compound & case & theory & remark & Ge 3d5/2 binding energy (referenced to the vacuum level of the adsorbate-free surface, calibrated to one measured line) [eV] & XPS chemical shift of Ge 3d5/2 from the substrate component [eV] & Ge 3d5/2 CLS in the initial-state approximation, relative to the substrate peak [eV] & screening component of the substrate-referenced germanium 3d5/2 binding-energy shift [eV] \\
\hline
bare Ge(100), with buckled dimers (p(2×2)) & surface Ge atom (bonded to 3 Ge, and to Cl of the adsorbate; 0.5 Å below the adsorbate-free surface's top heavy atom) beside reacted Si2Cl6 (split into Cl5Si2 (on Ge) and Cl (on Ge)), coverage 0.78 per nm² & r2SCAN ΔSCF on r2SCAN+rVV10 geometries & its lab check passed, but had no case like this; a 3p hole stands in for the 3d one; other products may be lower & 34.32 & 0.52 & 0.32 & 0.20 \\